{"formula": "La4Ag3Au", "sg": "#6", "xc": "r2SCAN meta-GGA", "mean nearest-neighbour (NN) distance of gold for a coordination number of 9 [Å]": 3.175, "mean nearest-neighbour (NN) distance of silver for a coordination number of 9 [Å]": 3.195}
{"formula": "Y8CoAu2", "sg": "#12", "xc": "r2SCAN meta-GGA", "mean nearest-neighbour (NN) distance of gold for a coordination number of 9 [Å]": 3.142}